Computed values

Q: What does r2SCAN on HSE06 geometries give for the La_Hf–Nb_Hf center in monoclinic hafnium(IV) oxide (charge +1, spin 1/2, about C1 symmetry, nucleus: Hf with 7 O at 2.00 to 2.42 Å, 2.2 Å from the atom with the most spin)?
A: The Voronoi spin population of the atom is -0.012 electrons.

Task: estimate the r2SCAN on HSE06 geometries result for the Mg_Si–Si_C center in 4H-carborundum (space group P6₃mc, #186) (4H polytype, charge +1, spin 1/2, on the hexagonal site of Si and the quasi-cubic site of C, about Cs symmetry, nucleus: Si with 4 C at 1.88 to 1.89 Å, 5.0 Å from the atom with the most spin, mean of 2 alike) (remark: this charge is never the stable one).
Answer: Voronoi spin population of the atom 0.014 electrons